First-principles data

Within r2SCAN+rVV10, one Bi atom on free-standing monolayer h-BN with an isolated B vacancy, rim-substituted by 3 O atoms (at its landing site) is found to have a q_Bader(Bi) of 0.04 e, a Hirshfeld spin moment of Bi of 2.82 μ_B, a net spin moment of 3 μ_B and a shortest Bi-O distance of 3.65 angstrom. Within PBEsol ΔSCF on r2SCAN geometries, an oxygen self-interstitial (O_i) in monoclinic ZrO2 (space group P2_1/c) (charge 0, on the O site with 3 Zr at 2.05 to 2.16 Å, atom: O with 1 O at 1.48 Å and 3 Zr at 2.20 to 2.39 Å, part of the defect) (remark: such values missed their lab check) is found to have an O 1s XPS chemical shift vs. the mean of all oxygen sites in the defect-free crystal of 2.25 eV. A nickel-for-cadmium substitution (NiCd) in hawleyite (CdS) was studied in r2SCAN with HSE06 band edges (remark: a further charge may be stable; this method missed its lab check), where its maximum stable charge state, q_max equals 1 e and its lowest thermodynamically stable charge state equals 0.00 e. Within harmonic transition-state theory on rev-vdW-DF2, the reaction Rh(chd)* → Rh* + chd* on Rh(211) (chd: 1,3-cyclohexadiene) (remark: this method missed its lab check on barriers) is found to have a log10 kf(200 °C) in s⁻¹ of 4.9, a log10 kf(300 °C) in s⁻¹ of 6.2, a log10 kf(400 °C) in s⁻¹ of 7.1 and a log10 of the reverse rate coefficient in s⁻¹ per surface site at 300 °C, for unit coverages of the reacting species of 5.9. Within RPBE//rev-vdW-DF2, the reaction Mo(N(CH3)2)4* → Mo(N(CH3)2)3* + N(CH3)2* on Mo(110) precovered with 3.4 C2H5 per nm² (1.75 nm² cell) is found to have an apparent activation barrier, referenced to the gas-phase reactant of 2.11 eV and a coverage-induced shift of the transition-state energy from its clean-surface value, both relative to the gas phase of 2.63 eV. Within r2SCAN+rVV10, hexafluorobutadiene adsorbed on Si(110), with one H on each top Si atom (coverage 0.80 per nm², intact) is found to have a minimum nonbonded C(ads)···H(surf) distance of 2.75 angstrom. Within rev-vdW-DF2//r2SCAN+rVV10, the etch step HBr(g) → Br (on 3 Ir) + H (on 1 Ir) (HBr breaking its H-Br bond) on bare Ir(111) (1.02 nm² cell) (remark: not checked against measurements) is found to have a ΔE_rxn (separated reactants → product) of -1.57 eV. a free pair of neutral boron and hafnium atoms (lowest-energy electronic solution found, classical scattering integral over the repulsive part of the pair potential, energy as ECM) was studied in scalar-relativistic Hartree-Fock (remark: not checked against measurements), where its momentum-transfer cross section at 100 eV equals 2.51 Å², its momentum-transfer cross section at 300 eV equals 1.46 Å², its momentum-transfer cross section at 1000 eV equals 0.699 Å² and its momentum-transfer cross section at 3000 eV equals 0.318 Å². an O vacancy near the SiO2/GaN interface, polar faces of GaN (SiO2/GaN interface #1 (Ga-polar, (0001)), 5.8 Å on the amorphous SiO2 side, bonded to 2 Si) was studied in hybrid DFT (HSE06) (remark: one site in one model; not converged with the cell's size; this method missed its lab check; includes rebonding), where its ΔQ (+2/0) equals 29.1 amu^½ Å. Within r2SCAN+rVV10, individual Cr atom on a free-standing 1H-WSe2 membrane with a single-atom W vacancy (remark: not checked against measurements; the atom falls into the opening, which then holds it; a hop in from further out wasn't calculated; leaving the opening costs more) is found to have an Ea for penetration of the sheet from above, from the landing site of 0.00 eV and an energy barrier for penetration through the sheet from below, measured from the landing site of 0.00 eV. The etch step CCl4(g) → CCl (on 3 Ru) + 3 Cl (each on 2 Ru) (CCl4 breaking its C-Cl bond) on uncovered Ru(10-10) surface (surface unit cell of 0.92 nm²) was studied in r2SCAN+rVV10 (remark: not checked against measurements; r2SCAN+rVV10's magnetism here may be an artefact), where its binding energy of the reactant on the surface before reaction (negative if bound) equals -1.54 eV. La on Hf's site next to interstitial H in monoclinic HfO2 (space group P21/c) (net spin 1 μB at charge -1 and 0 μB at charge -2, in a metastable form at charge -1) was studied in DD-r2SCAN + one-dimensional multiphonon theory with HSE06 coupling (remark: one charge is never the lowest (negative U); depends on where the coupling is taken; such values missed their lab check badly, and real capture can be far faster), where its direct NMP electron capture cross section, 300 K, charge state -1 equals 1.1e-20 cm².